First-principles data

## [WO(HO2)(O2)2(H2O)]⁻(aq), distorted pentagonal bipyramidal, singlet, ligand bound by 5 O, protonated at O; ligand, in any protonation state: peroxide
B3LYP-D4/C-PCM with no outer waters results
remark: a structure keeps a stray imaginary mode
highest ν_harm: 3829 cm-1

## [Sb(C6H4O2)(OH)2]⁻(aq), seesaw, singlet, ligand bound by 2 phenolic O; ligand, in any protonation state: catecholate
B3LYP-D4/C-PCM with no outer waters results
highest ν_harm: 3768 cm-1

## [Si(C6H4O2)2(OH)]⁻(aq), trigonal bipyramidal, singlet, ligand bound by 4 phenolic O; ligand, in any protonation state: catecholate
B3LYP-D4/C-PCM with no outer waters results
highest ν_harm: 3809 cm-1

## aqueous [TaOCl(OH)3(H2O)]⁻, distorted octahedral, singlet
B3LYP-D4/C-PCM with no outer waters results
highest ν_harm: 3822 cm-1

## monocation [Ru(C4H5NO4)(H2O)3]⁺ in water solution, octahedral, doublet, ligand bound by 1 amine N and 2 carboxyl O; ligand, in any protonation state: iminodiacetate
B3LYP-D4/C-PCM with no outer waters results
highest ν_harm: 3797 cm-1

## [Pb(C2O4)(H2O)2] (solvent: water), distorted seesaw, singlet, ligand bound by 2 carboxyl O; ligand, in any protonation state: oxalate
B3LYP-D4/C-PCM with no outer waters results
highest ν_harm: 3830 cm-1

## monocation [Zn(C4H4NO2)(H2O)5]⁺ in water solution, octahedral, singlet, ligand bound by 1 amide N; ligand, in any protonation state: succinimidate
B3LYP-D4/C-PCM with no outer waters results
highest ν_harm: 3830 cm-1

## [Hf(SO4)(H2O)7]²⁺(aq), square antiprismatic, singlet, ligand bound by 1 sulfuryl O; ligand, in any protonation state: sulfate
B3LYP-D4/C-PCM with no outer waters results
highest ν_harm: 3814 cm-1